Computed values

DFT (r2SCAN) gives the (010) facet of ordered In$_{0.5}$Ga$_{0.5}$N in R$\bar{3}$m, #166 (7.9 Å film) a work function φ of 4.55 eV.
PET-OMAD-S (machine-learned potential) gives the (100) facet of α-tungsten trioxide in P4/ncc, #130 (10.7 Å film) a surface energy γ of 0.88 J m⁻².